crystal & space group & system & functional & remark & 0 K emission peak width (FWHM) for capture of a CBM electron by the -1 charge state [eV] \\
\hline
monoclinic hafnium(IV) oxide & P2$_{1}$/c, monoclinic & Mn$_{Hf}$ center, M$_{tot}$ = 4 μ_B at q = -1, M$_{tot}$ = 5 μ_B at q = -2 & r²SCAN & such values missed their lab check & 0.60 \\